DFT results

We ran r²SCAN on Nb₂ZrSi₆ in C222 and found that its electrical resistivity at 300 K is 16.8 uOhm cm.